Calculated properties

Sn on Ga's site next to interstitial H in wurtzite GaN (P63mc) (charge +1, spin 1/2, about Cs symmetry, nucleus: Ga with 4 N at 1.93 to 1.97 Å, 3.2 Å from the atom with the most spin) was studied in HSE (remark: this charge is never the stable one), where its ⁶⁹Ga nuclear quadrupole coupling eQV_zz/h equals 7.15 MHz, its asymmetry of the EFG tensor equals 0.88, its spin-up minus spin-down electron count in the atom's Voronoi cell equals 0.001 electrons, its site-projected net spin of s character (PAW sphere) equals -0.001 electrons and its integrated p spin density inside the atomic PAW sphere equals -0.002 electrons.